Simulation summary

Crystal; Symmetry; Case; Method; Result
CaScS2; P4/mmm; on the lattice of CaYS2; LAK; "N(E) within ~0.2 eV of EF 0.445 states/eV per atom; Fermi velocity averaged over the Fermi surface 5.121 10⁵ m/s"
3R-WS2; -; +2.25% shear strain between [11-20] and [0001]; HSE06+D3; "average nearest-neighbor distance ⟨dNN⟩ 2.390 Å; minimum first-shell distance around W 2.390 Å; longest W bond length in the first coordination shell 2.392 Å"